DFT results

CoPd2Ni5 [Immm], (001) surface, 7.5 Å film by BEEF-vdW (remark: doubtful: it includes the strain energy of another functional's geometry) => surface energy 1.9 J/m2
Al₂Ti [P6₃/mmc, hexagonal], (101̄0) surface plane, 4.4 Å thick film by HSE06 (remark: doubtful: it includes the strain energy of another functional's geometry) => surface energy 1.6 J/m2
Mg₄Sr [I4/m, tetragonal], (110) surface plane, 10.2 Å thick film by rev-vdW-DF2 (remark: doubtful: it includes the strain energy of another functional's geometry) => surface energy 0.6 J/m2
LaFe2PN [Cmcm], (100) surface, 3.7 Å film by SOGGA (remark: doubtful: it includes the strain energy of another functional's geometry) => surface energy 1.9 J/m2